Simulation summary

LiSbSe2 (Pmmm) by LDA (remark: doubtful: it includes the strain energy of another functional's geometry) -> energy relative to the I41/amd order 49.80 meV/atom